Simulation summary

Calculations on CaAu2Si2 (I4/mmm) (on the lattice of CaAu2Ge2) with PET-OMat-S (machine-learned potential) yield a lowest ω_opt(Γ) (< 0 if imaginary) of 16.41 cm⁻¹.
Calculations on TiZn6O8 (Fm-3m) ([111] axis strained uniaxially by -0.75%) with HISS yield a theoretical E_g (direct) of 4.354 eV.